Computed values

According to DFT (r2SCAN), ordered Hf1.75Ti0.25Ir (space group Imma, No. 74) (pair arrangement: intermediate) has a minimum distance between the two titanium atoms of 4.383 Å.